Computed values

compound  space group  functional  remark  volume [Å³ per atom]
In₅FeY  P4/mmm  DFT-PBEsol  not the ground state  21.6